Calculated properties

CH3 adsorbed on Ir(111) by r2SCAN+rVV10//rev-vdW-DF2 (remark: the same calculation in rev-vdW-DF2 missed its lab check) → energy of adsorption (negative = exothermic) -2.16 eV, E_f (vs. CH4(g), H2(g)) 0.19 eV
Hacac* on Mo(110), Hacac: acetylacetone (enol) by rev-vdW-DF2 (remark: this method missed its lab check) → energy of adsorption (negative = exothermic) -2.56 eV, formation energy (gas-phase references: CH4, H2O, H2) 2.74 eV
WBr5 adsorbed on the W (110) facet by r2SCAN+rVV10//rev-vdW-DF2 (remark: the same calculation in rev-vdW-DF2 missed its lab check; some starts fell apart, so it may be short-lived) → energy of adsorption (negative = exothermic) -6.75 eV, formation energy with W(s), HBr(g) and H2(g) as reference states -7.74 eV
Mo(CO)6 adsorbed on Si(100)-(2×1) with one OH and one H per dimer, all OH on the same side of the row, adsorbed as the whole molecule, 0.85 per square nanometre by rev-vdW-DF2//r2SCAN+rVV10 (remark: not checked against measurements) → adsorption energy, defined as E(adsorbate/surface) − E(surface) − E(free adsorbate) -0.39 eV
atomic N adsorbed on α-quartz SiO2(0001) with 9.7 geminal silanols per nm², coverage 0.70 per nm² by HSE06-D3//r2SCAN+rVV10 (remark: the same calculation in r2SCAN+rVV10 missed its lab check; at best metastable, as a reacted form is lower in r2SCAN+rVV10) → adsorption energy, defined as E(adsorbate/surface) − E(surface) − E(free adsorbate) -0.07 eV, adsorption energy referenced to half a gas-phase N2 molecule 4.83 eV
Al(Me-amd)(CH3)2 surface species on Al/Rh-terminated RhAl(110), Me-amd: N,N'-dimethylacetamidinate by r2SCAN+rVV10//rev-vdW-DF2 (remark: the same calculation in rev-vdW-DF2 missed its lab check) → energy of adsorption (negative = exothermic) -1.89 eV, ΔE_f [Al(s), CH4(g), NH3(g), H2(g) reference] 3.36 eV
RuCp2 adsorbed on bare cubic TaN(100), distorted, coverage 0.65 per nm², intact by r2SCAN+rVV10 (remark: this method missed its lab check; the thin slab distorts; the surface is metastable, as it has a lower form) → adsorption energy, defined as E(adsorbate/surface) − E(surface) − E(free adsorbate) -0.89 eV
Ru(dmbd)(CO)3 adsorbed on Ru/Si-terminated CsCl-type RuSi(110) precovered with 1.2 dmbd per nm², 1.7 nm² cell, dmbd: 2,3-dimethylbutadiene by RPBE//rev-vdW-DF2 (remark: the same calculation in rev-vdW-DF2 missed its lab check on clean surfaces) → energy of adsorption (negative = exothermic) 0.34 eV, change in adsorption energy relative to the clean surface (positive = weaker binding) -0.21 eV
HBr on mixed F/NH-terminated β-Si3N4(0001), 6.0 F and 6.0 NH per nm², adsorbed as the whole molecule, 0.67 per square nanometre by rev-vdW-DF2//r2SCAN+rVV10 (remark: not checked against measurements) → adsorption energy, defined as E(adsorbate/surface) − E(surface) − E(free adsorbate) -0.22 eV
WF6 adsorbed on amorphous InGaZnO4 with 6.9 OH per nm², coverage 0.86 per nm², intact by r2SCAN+rVV10 (remark: not checked against measurements; one small patch, and a learned potential made the glass; the surface is metastable, as it has a lower form; a bond of the surface opens) → adsorption energy, defined as E(adsorbate/surface) − E(surface) − E(free adsorbate) -2.20 eV
XeF2 on amorphous Al2O3 with fluorine at 7.2 per nm², adsorbed as the whole molecule, 0.90 per square nanometre by HSE06-D3//r2SCAN+rVV10 (remark: not checked against measurements; one small patch, and a learned potential made the glass; the surface is metastable, as it has a lower form; at best metastable, as a reacted form is lower in r2SCAN+rVV10) → adsorption energy, defined as E(adsorbate/surface) − E(surface) − E(free adsorbate) -1.33 eV
Si2Cl6 adsorbed on 4H-SiC(0001), with one H on each top Si atom, coverage 1.02 per nm², intact by r2SCAN+rVV10 (remark: not checked against measurements) → adsorption energy, defined as E(adsorbate/surface) − E(surface) − E(free adsorbate) -0.35 eV
pyridine adsorbed on a free monolayer of MoS2, adsorbed as the whole molecule, 0.72 per square nanometre by rev-vdW-DF2//r2SCAN+rVV10 (remark: not checked against measurements) → adsorption energy, defined as E(adsorbate/surface) − E(surface) − E(free adsorbate) -0.45 eV
HI adsorbed on I-precovered (6.5 nm⁻²) Si-terminated TaSi2(10-12), cell cross-section 1.53 nm^2 by r2SCAN+rVV10//rev-vdW-DF2 (remark: the same calculation in rev-vdW-DF2 missed its lab check on clean surfaces; the surface itself rearranges; an adsorbed state may be short-lived; the search may have missed a lower arrangement of the layer) → energy of adsorption (negative = exothermic) -0.34 eV, change in adsorption energy relative to the clean surface (positive = weaker binding) -0.01 eV
CF2 adsorbed on the clean InP(110) surface, adsorbed as the whole molecule, 0.68 per square nanometre by r2SCAN+rVV10 (remark: this method missed its lab check; a bond of the surface opens) → adsorption energy, defined as E(adsorbate/surface) − E(surface) − E(free adsorbate) -1.30 eV
Ru(0001) slab with adsorbed Al(acac)(CH3)2, acac: acetylacetonate by rev-vdW-DF2 (remark: this method missed its lab check; a pose with a barely broken bond is lower; some starts fell apart, so it may be short-lived) → energy of adsorption (negative = exothermic) -2.26 eV, ΔE_f [Al(s), CH4(g), H2O(g), H2(g) reference] 2.42 eV
CF2 adsorbed on bare anatase TiO2(101), coverage 0.86 per nm², intact by HSE06-D3//r2SCAN+rVV10 (remark: not checked against measurements; at best metastable, as a reacted form is lower in r2SCAN+rVV10) → adsorption energy, defined as E(adsorbate/surface) − E(surface) − E(free adsorbate) -1.65 eV
AlMe2Cl adsorbed on hydroxylated hexagonal La2O3(0001), with 10.0 OH per nm², adsorbed as the whole molecule, 0.83 per square nanometre by HSE06-D3//r2SCAN+rVV10 (remark: not checked against measurements; one of several forms of this termination; counts from the monomer, though the vapour can be largely dimers; the surface is metastable, as it has a lower form) → adsorption energy, defined as E(adsorbate/surface) − E(surface) − E(free adsorbate) -3.02 eV
AlMe2Cl adsorbed on hydroxylated monoclinic ZrO2(-111), with 4.5 bridging OH per nm², adsorbed as the whole molecule, 0.75 per square nanometre by HSE06-D3//r2SCAN+rVV10 (remark: not checked against measurements; partly dissociated, with a bond stretched by over 18%; counts from the monomer, though the vapour can be largely dimers; a bond of the surface opens) → adsorption energy, defined as E(adsorbate/surface) − E(surface) − E(free adsorbate) -3.07 eV
PH3 on Ni-terminated delta-Ni2Si(100) (axes b < a < c) by r2SCAN+rVV10//rev-vdW-DF2 (remark: the same calculation in rev-vdW-DF2 missed its lab check) → energy of adsorption (negative = exothermic) -1.71 eV
atomic F adsorbed on fluorinated wurtzite ZnO(0001), with 5.6 bridging F per nm², coverage of 0.92 nm⁻² by rev-vdW-DF2//r2SCAN+rVV10 (remark: not checked against measurements; a self-trapped state could be lower; the gap nearly closes, so it's sensitive to the cell and method; the slab has an unscreened polarization field) → adsorption energy, defined as E(adsorbate/surface) − E(surface) − E(free adsorbate) -2.98 eV, adsorption energy referenced to half a gas-phase F2 molecule -1.80 eV
SiH4 adsorbed on Rh(111) precovered with 1.9 acac per nm², 1.57 nm² cell, acac: acetylacetonate by optB88-vdW//rev-vdW-DF2 (remark: the same calculation in rev-vdW-DF2 missed its lab check on clean surfaces; an adsorbed state may be short-lived; it may split as it lands) → energy of adsorption (negative = exothermic) -0.48 eV
SiI2 adsorbate on Mo3Si(110), Si-terminated by r2SCAN+rVV10//rev-vdW-DF2 (remark: the same calculation in rev-vdW-DF2 missed its lab check; some starts fell apart, so it may be short-lived) → energy of adsorption (negative = exothermic) -3.07 eV, formation energy (gas-phase references: HI, SiH4, H2) -2.89 eV
EtOH adsorbed on Si0.5Ge0.5(100)-(2×1), with one Cl on each dimer atom, coverage 0.82 per nm², intact by ωB97M-V//r2SCAN+rVV10 (remark: not checked against measurements; one random arrangement of the alloy) → adsorption energy, defined as E(adsorbate/surface) − E(surface) − E(free adsorbate) -0.44 eV